[r2SCAN] Mn₂Co₂NiIrAl₂ (P-4m2): average interband contribution to Im(ε) in the 800–2500 nm range = 22
[r2SCAN] Ti₂Ga₃Al₃ (Pmmm): average interband contribution to Im(ε) in the 800–2500 nm range = 29
[r2SCAN+rVV10] BaPdAuBi2 (P21/m): average interband contribution to Im(ε) in the 800–2500 nm range = 28
[r2SCAN] SrPt₄Si₄ (I422): average interband contribution to Im(ε) in the 800–2500 nm range = 13
[r2SCAN] TaNb₁₄In (P4/mmm): average interband contribution to Im(ε) in the 800–2500 nm range = 58
[r2SCAN] Fe₃Co₂ (R-3m): average interband contribution to Im(ε) in the 800–2500 nm range = 18
[r2SCAN] NiCuZnGa (P4mm): average interband contribution to Im(ε) in the 800–2500 nm range = 18
[r2SCAN] TiBiSb (Fmmm): average interband contribution to Im(ε) in the 800–2500 nm range = 37
[r2SCAN] Ti₄Cu₃Au (P4mm): average interband contribution to Im(ε) in the 800–2500 nm range = 24
[r2SCAN] CePd₂P₂ (I4/mmm): average interband contribution to Im(ε) in the 800–2500 nm range = 24
[r2SCAN] Pt₂NiGe (I4/mcm): average interband contribution to Im(ε) in the 800–2500 nm range = 35
[r2SCAN] Ba2Au3AlGe4 (P-4m2): average interband contribution to Im(ε) in the 800–2500 nm range = 26
[r2SCAN] Pt₁₂AuSb₃ (P4/mmm): average interband contribution to Im(ε) in the 800–2500 nm range = 37
[r2SCAN] Zr4Ru3Rh (Pmmm): average interband contribution to Im(ε) in the 800–2500 nm range = 34
[r2SCAN] Ti4Rh5Cu (P4/mmm): average interband contribution to Im(ε) in the 800–2500 nm range = 33
[r2SCAN] beta-Nb₂C: average interband contribution to Im(ε) in the 800–2500 nm range = 35
[r2SCAN] Ti2Rh5Au (Pbam): average interband contribution to Im(ε) in the 800–2500 nm range = 41
[r2SCAN] Mg₂Au₈Zn (Immm): average interband contribution to Im(ε) in the 800–2500 nm range = 59
[r2SCAN] La3Pd2Ge4 (C2/m): average interband contribution to Im(ε) in the 800–2500 nm range = 28
[r2SCAN] V3MnFe2 (P4/mmm): average interband contribution to Im(ε) in the 800–2500 nm range = 38
[r2SCAN] CrB-type PrGa: average interband contribution to Im(ε) in the 800–2500 nm range = 24
[r2SCAN+rVV10] Ba₃Pd₂Sb₄ (C2/m): average interband contribution to Im(ε) in the 800–2500 nm range = 22
[r2SCAN] SrCaPt₂Sn₄ (Amm2): average interband contribution to Im(ε) in the 800–2500 nm range = 21
[r2SCAN] IrGe2 (I4/mcm): average interband contribution to Im(ε) in the 800–2500 nm range = 20
[r2SCAN] NiRu₄Ga₅ (P4/mmm): average interband contribution to Im(ε) in the 800–2500 nm range = 20
[r2SCAN] La₂MgPt₄Sb₃ (P-4m2): average interband contribution to Im(ε) in the 800–2500 nm range = 27
[r2SCAN] Li₃Au (Fm-3m): average interband contribution to Im(ε) in the 800–2500 nm range = 37
[r2SCAN] Ho₂Al₃Ge₄ (Cmce): average interband contribution to Im(ε) in the 800–2500 nm range = 42
[r2SCAN] MgNbNi2Sn2 (R3m): average interband contribution to Im(ε) in the 800–2500 nm range = 16
[r2SCAN] YThPt₆ (P4/mmm): average interband contribution to Im(ε) in the 800–2500 nm range = 5.4
[r2SCAN] Co₂Pt₂GeSi (P4mm): average interband contribution to Im(ε) in the 800–2500 nm range = 30
[r2SCAN] Ba₂Sr₃Al₅Sn (P-6m2): average interband contribution to Im(ε) in the 800–2500 nm range = 20